DFT results

Ir1 Mn1 Ti4 (P4/mmm, no. 123), (101)-oriented surface, 11.5 Å film by MACE-MPA-0 (machine-learned potential) → surface energy 2.28 J/m2
Mo8 Ta1 (I4/mmm, no. 139), (100)-oriented surface, 9.4 Å film by r²SCAN+SOC → work function 3.89 eV
Ni9Ge2As (P4/mmm), neutral As vacancy, 48-atom cell, from the pure elements by hybrid DFT (HSE06) (remark: doubtful: it includes the strain energy of another functional's geometry) → formation energy 3.00 eV
Ir3 Rh1 Sr2 (R-3m, no. 166), Na replacing Sr, 1 in 8 by TM → density of states within about 0.4 eV of the Fermi level 0.962 states/eV per atom
In1 La1 O3 (P2_1/m, no. 11), (010)-oriented surface, 8.2 Å film by TASK → electron affinity 1.11 eV
BaMg4Pd (Pmma) by HISS → density of states within about 0.4 eV of the Fermi level 0.497 states/eV per atom
Sr2Pd3AlSi4 (P-4m2), neutral Si-on-Pd antisite (5-fold site), 30-atom cell, from the pure elements by DFT (r2SCAN) → formation energy 0.99 eV
Sr8Ca (I4/mmm), (001) surface, 11.8 Å film by BLYP → surface energy 0.42 J/m2
In5 N2 P2 Sb1 (I-4m2, no. 119), (100)-oriented surface, 7.8 Å film by DFT-PBEsol → density of states within about 0.2 eV of the Fermi level 0.110 states/eV per atom
Ba2MgAl7 (P-4m2) by HSEsol+SOC → density of states within about 0.4 eV of the Fermi level 0.237 states/eV per atom
Cs2 I6 Th1 (P-3m1, no. 164) by hybrid DFT (HSE06) → computed widest gap near the Fermi level 4.069 eV, computed gap between filled and empty levels 4.069 eV
C2 Sb1 Si1 Ti4 (P-6m2, no. 187) by r²SCAN+SOC → density of states within about 0.4 eV of the Fermi level 0.501 states/eV per atom
B2 Cs1 O6 Ta1 (Pmn2_1, no. 31), Nb replacing Ta, 1 in 4 by r²SCAN+D3(BJ) (remark: doubtful: it includes the strain energy of another functional's geometry) → substitution energy 0.83 eV
Ba2 Cu1 Pt1 Zn6 (R-3m, no. 166) by DFT (r2SCAN) → volume 21.8 Å³/atom
Au1 Ti1 Zn2 (Fm-3m, no. 225) by DFT (r2SCAN) → volume 15.1 Å³/atom
B2 Co1 Fe2 Pt1 (Fmm2, no. 42), (110)-oriented surface, 5.5 Å film by HISS (remark: doubtful: the run may have ended in a false, metastable or unconverged electronic or spin state) → density of states within about 0.2 eV of the Fermi level 0.189 states/eV per atom, spin polarisation near the Fermi level 38.98 %, largest spin moment on one atom 3.254 μB
In1 Pd2 Sr1 (P6_3/mmc, no. 194) by hybrid DFT (HSE06) → density of states within about 0.4 eV of the Fermi level 0.392 states/eV per atom
ordered IrGa0.75Al0.25 (P4/mmm, no. 123), neutral Ir-on-Al antisite defect, 32-atom cell, from the pure elements by MACE-MPA-0 (machine-learned potential) → formation energy 3.43 eV
Si8 Ti7 V1 (Pmmm, no. 47) by HISS+SOC → density of states within about 0.4 eV of the Fermi level 0.382 states/eV per atom
Cs4 Ir1 O1 S3 (P1, no. 1) by hybrid DFT (HSE06) (remark: not the ground state) → magnetic moment 0.33 μB/atom
C6 Cs2 Fe1 Mg1 N6 (Fm-3m, no. 225), neutral vacant N site, 32-atom cell by DD-PBE0 → computed gap between filled and empty levels 3.730 eV, net spin moment of the cell 1 μB, largest spin moment on one atom 0.507 μB
C2 Hf3 Si1 (P6_3/mmc, no. 194) by DFT (r2SCAN) → density of states within about 0.4 eV of the Fermi level 0.259 states/eV per atom
Al2 In1 Ti3 (P4/mmm, no. 123), (110)-oriented surface, 4.0 Å film by r²SCAN+SOC → work function 4.08 eV
Ac1 Cs1 S2 (R3m, no. 160), (11-20)-oriented surface, 4.4 Å film by r²SCAN+rVV10 → surface energy 0.61 J/m2